According to r2SCAN with spin-orbit coupling, ΔSCF scaled to measurement, the cesium scandium bromide Cs3Sc2Br9 (P6_3/mmc, No. 194) has an A-band excitation energy of Bi(III) of 3.33 eV. At the r2SCAN with spin-orbit coupling, ΔSCF scaled to measurement level, scandium carbodiimide (Sc2(CN2)3) (R-3c, No. 167) shows an A-band excitation energy of Bi(III) of 3.13 eV.